Simulation summary

When rhombohedral GaAl₂B₂N₅ in R3m, no. 160 (-2.25% biaxial (0001) strain at constant perpendicular cell length) is calculated with r2SCANh, the calculated smallest direct gap is 4.939 eV. When rhombohedral In₂Al₅As₆Sb in R3m, no. 160 ((0001) in-plane biaxial strain of -0.75%) is calculated with HSE06, the calculated smallest direct gap is 0.370 eV. We ran DD-r2SCANH on trigonal Rb₂La₂SSe₃ in P3m1, no. 156 (fixed Cs₂La₂SSe₃ cell) and found that its calculated smallest direct gap is 4.229 eV. When Mg2CdHgZn2Te6 in P2 is calculated with TPSSh, the calculated smallest direct gap is 1.152 eV. When monoclinic Sr₃Al₂As₃P in C2, no. 5 (+2.4% axial strain along [100] at fixed cross-section) is calculated with PBEsol, the calculated smallest direct gap is 1.134 eV. When rhombohedral K₄ZnSb₂ in R-3m, no. 166 ((10-10) in-plane biaxial strain of +1%) is calculated with HSE06, the calculated smallest direct gap is 1.436 eV, the energy relative to the unstrained cell is 0.854 meV/atom and the mean in-plane stress, positive in tension is 0.304 GPa. We ran HSE06 on tetragonal cadmium carbodiimide in I-42d, no. 122 ((100) in-plane biaxial strain of -0.75%) and found that its calculated smallest direct gap is 4.151 eV, its energy relative to the unstrained cell is 0.398 meV/atom and its mean in-plane stress, positive in tension is -0.502 GPa. We ran HSE06+D3 on trigonal LaPtI in P-3m1, no. 164 ((0001) in-plane biaxial strain of +2.25%) and found that its calculated smallest direct gap is 1.475 eV, its energy relative to the unstrained cell is 7.627 meV/atom and its mean in-plane stress, positive in tension is 1.553 GPa. When tetragonal Ba₂HfS₂Se₂ in I4/mmm, no. 139 is calculated with HSE06, the calculated smallest direct gap is 1.436 eV. We ran r2SCAN on trigonal ScCuSSe in P3m1, no. 156 (fixed LuCuSSe cell) and found that its calculated smallest direct gap is 1.460 eV. We ran TASK on orthorhombic CdSn₃O₄ in Pmm2, no. 25 and found that its calculated smallest direct gap is 1.769 eV. We ran WC on monoclinic BaHBrCl in Pm, no. 6 ((001) in-plane biaxial strain of -0.5%) and found that its calculated smallest direct gap is 5.222 eV.